Within r2SCAN+rVV10, a surface W atom (bonded to 10 W, and to Ru of the adsorbate; 0.1 Å above the adsorbate-free surface's top heavy atom) beside the adsorbed product of the step Ru(dmbd)(CO)3 → Ru(dmbd)(CO)2* + CO* (dmbd = 2,3-dimethylbutadiene) on pristine tungsten (110) substrate (coverage 0.88 per nm²) (remark: the product may have lower forms) is found to have a smallest bond length d(W–W) of 2.69 angstrom, a maximum bond distance r$_{max}$(W–W) of 3.29 angstrom and a tungsten–ruthenium bond distance to the adsorbate of 2.72 angstrom.